A thin film exposing the (100) face of CoGe2 (t ≈ 7 Å, outermost Co atoms replaced with Pt) was studied in LDA, where its D(E) averaged from about 0.2 eV below to about 0.2 eV above E_F equals 0.548 states/eV per atom. Within r2SCAN, Rh substituting for Ir in IrAlF6 (R-3) (1 in 4) is found to have an energy of substitution of -1.10 eV. PtPd5 (No. 187) was studied in r2SCAN+SOC, where its calculated E_g equals 0.00 eV. Within HSE06, YScRuAg (P4mm) (remark: doubtful) is found to have a mean carrier speed at the Fermi energy of 6.350 10⁵ m/s. Within r2SCAN, the point defect Cl_O (site 3 of 3) in KLaTi2O6 (No. 123) (on 1 of 24 sublattice sites) is found to have an energy of substitution of 3.47 eV. Within r2SCAN, the (100) surface of YPt5Al2 (I4/mmm) (4.1 Å film) is found to have an E_surf of 1.73 J m-2. Within r2SCAN+rVV10, a (100)-oriented surface of FeCo5Ni2 (No. 139) (thickness t = 5.2 Å) is found to have a D(E) averaged from about 0.2 eV below to about 0.2 eV above E_F of 0.791 states/eV per atom, a spin polarisation in the vicinity of the Fermi level of -64.08 % and a max. atomic spin moment m_s of 3.195 μB. Within HSE06, HfRh2Zn (No. 225) is found to have a D(E) averaged from about 0.4 eV below to about 0.4 eV above E_F of 0.165 states/eV per atom. A substitutional Er impurity at the In site in trigonal InSiTe₃ (P3̄1m) (1-in-6 replacement) was studied in rVV10 (remark: doubtful: the run may have ended in a false, metastable or unconverged electronic or spin state), where its total spin magnetic moment of the cell equals 2.927 μB and its max. atomic spin moment m_s equals 2.676 μB. Sc substituting for Ge in half-Heusler TiPtGe (F-43m) (1 in 8) was studied in PBEsol+SOC (remark: doubtful: the moment doesn't fit the electron count, so bands are partly filled on this k-mesh), where its total spin magnetic moment of the cell equals 0.783 μB, its max. atomic spin moment m_s equals 0.208 μB and its maximum on-site orbital magnetic moment (absolute value) equals 0.054 μB. Within r2SCAN+D4, a (11-20)-oriented surface of ordered In0.4Al0.6P0.6Sb0.4 (No. 160) (thickness t = 4.2 Å) (remark: doubtful: it includes the strain energy of another functional's geometry) is found to have an E_surf of 0.55 J m-2. A (101)-oriented surface of La2Cu2Ga (No. 127) (thickness t = 7.0 Å) was studied in r2SCAN, where its average nearest-neighbor distance equals 2.648 angstrom, its extent of the slab's atomic coordinates along the surface normal equals 6.117 angstrom and its minimum nearest-neighbour distance equals 2.432 angstrom. The point defect Vac_Ga^0 in Fe7Ga (No. 139) (Ga-rich limit, 32-atom supercell) was studied in r2SCAN, where its formation energy E_f equals 2.76 eV. Within PBEsol, YSc2Hf3Ir6 (No. 71) is found to have a formation energy per atom of -0.88 eV/atom. Within TASK, Ba2CaMg3 (No. 123) is found to have a D(E) averaged from about 0.4 eV below to about 0.4 eV above E_F of 0.807 states/eV per atom. Within MACE-MPA-0 (machine-learned potential), WRu2Zn (No. 123) is found to have an elastic tensor component C44 of 125.1 GPa, a Voigt-Reuss-Hill Poisson ratio ν_VRH of 0.324, a longitudinal acoustic velocity (polycrystalline average) of 5.288 km/s, a polycrystalline shear wave velocity of 2.697 km/s and an elastic Debye temperature θ_D of 369.9 K. The point defect P_S (site 3 of 3) in Y3NiAlS7 (No. 173) (on 1 of 14 sublattice sites) was studied in PBEsol+DMFT, where its maximum dynamically screened moment of a d shell in the paramagnetic state equals 1.526 μB and its maximum instantaneous local moment of a d shell equals 1.703 μB. Within N12-SX, the point defect Vac_O^0 (site 3 of 3) in Mn4SnO8 (No. 12) (periodic cell with 26 atoms) (remark: not the ground state) is found to have a calculated max. energy gap near E_F of 2.007 eV, a calculated E_LUMO − E_HOMO of 2.007 eV, a total spin magnetic moment of the cell of 32 μB and a max. atomic spin moment m_s of 4.205 μB. Within PBEsol, a (11-20)-oriented surface of Cs3K2AuAs2 (No. 166) (thickness t = 8.9 Å) is found to have an ionization energy of 2.29 eV. The point defect Mn_i^0 in SrB2MnO6 (No. 148) (periodic cell with 40 atoms) was studied in SCAN+rVV10, where its total spin magnetic moment of the cell equals 19 μB and its max. atomic spin moment m_s equals 4.427 μB. Within PBEsol, Sr2BiI (No. 166) is found to have a harmonic mean of the directional hole effective masses of 0.330 m_0, a Voigt–Reuss–Hill shear modulus of 13.37 GPa, a VRH Young's modulus of 33.57 GPa, an elastic tensor component C11 of 44.86 GPa and an elastic tensor component C12 of 14.97 GPa. Within HSE06, a (010)-oriented surface of ordered CdS0.2Se0.2Te0.6 (No. 8) (thickness t = 4.4 Å) is found to have an ionization energy of 6.10 eV. Within r2SCAN+SOC, the (100) surface of LaIrPdGa2 (P4/nmm) (4.3 Å film) is found to have an E_surf of 1.11 J m-2. Within rev-vdW-DF2, the point defect Li_Te (6-fold site) in Te4O9 (No. 148) (on 1 of 8 sublattice sites) (remark: doubtful: the moment doesn't fit the electron count, so bands are partly filled on this k-mesh) is found to have a total spin magnetic moment of the cell of 0.788 μB and a max. atomic spin moment m_s of 0.044 μB. Within SCAN+rVV10, a (010)-oriented surface of ZrIr6Al5 (No. 65) (thickness t = 18.8 Å) (remark: doubtful: it includes the strain energy of another functional's geometry) is found to have an E_surf of 2.90 J m-2. A (001) film of Pt3AgCu8 (about 13 Å thick ({111} on the underlying cubic axes), with Ni for the outermost Cu) was studied in HISS (remark: doubtful), where its max. atomic spin moment m_s equals 0.982 μB. The point defect Se_S in HfZrCS (No. 164) (on 1 of 8 sublattice sites) was studied in HSE06, where its energy of substitution equals 0.73 eV. The point defect Nb_Ga^0 in Nb3Ru4Ga (No. 166) (periodic cell with 32 atoms) was studied in r2SCAN, where its D(E) averaged from about 0.4 eV below to about 0.4 eV above E_F equals 0.767 states/eV per atom. The point defect Nb_Hf in HfCu2 (No. 139) (on 1 of 9 sublattice sites) was studied in r2SCAN, where its D(E) averaged from about 0.4 eV below to about 0.4 eV above E_F equals 0.422 states/eV per atom. Within rMS-RPBEl, CaMg5AlIn (No. 15) (remark: doubtful) is found to have a D(E) averaged from about 0.4 eV below to about 0.4 eV above E_F of 0.341 states/eV per atom. Ga4Al4N5As3 (No. 8) was studied in PBEsol, where its cell parameter a equals 11.43 angstrom, its b equals 6.864 angstrom and its c-axis length equals 8.270 angstrom. The (11-20) surface of Al4NP3 (R3m) (7.4 Å film) was studied in BEEF-vdW, where its CBM depth below vacuum equals 4.21 eV.